First-principles data

LiPbV2F9 (C2/c, monoclinic) by PBE+U -> formation energy per atom -3.10 eV per atom
In2AlSbAs2 (Cm, monoclinic) by DFT-PBE -> average distance from the Sb site to its 4 nearest neighbors 2.792 angstrom
TiMoCN (P3m1), -3.6% biaxial strain in the (10-10) plane, other dimensions held by PET-OMAD-S (machine-learned potential) -> strain energy 64.87 meV per atom, mean in-plane normal stress in the tension-positive convention -31.47 GPa
Nb2CoInS2 (Pm, monoclinic) by DFT-PBE -> calculated energy band gap 0.00 eV